PBEsol ΔSCF on r²SCAN+rVV10 geometries run on bare, distorted (100) surface of cubic TaN, surface Ta atom (bonded to 5 N, and to N of the adsorbate; 0.6 Å below the adsorbate-free surface's top heavy atom) beside reacted N2O (split into N2 (on Ta) and O (on Ta)), coverage 0.65 per nm² (remark: its lab check passed, but had no case like this; the thin slab distorts; the surface is metastable, as it has a lower form; the slab is probably too thin, so it may be 0.4 eV off; other products may be lower) finished: XPS chemical shift of Ta 4f7/2 from the substrate component = -0.23 eV